Computed values

We ran PBEsol on HSE06 geometries on the Nb-Zr pair (NbHf–ZrHf) in monoclinic HfO2 (charge -1, spin 1, about C1 symmetry, nucleus: Hf with 7 O at 2.06 to 2.25 Å, 3.39 Å from the atom with the most spin) (remark: hardly checked against measurements for such a metal; the isotropic part lacks core polarization) and found that its Hf-177 isotropic HFCC is 8.16 MHz and its dipolar ¹⁷⁷Hf hyperfine coupling constant T (A∥ = a_iso + 2T) is -0.16 MHz.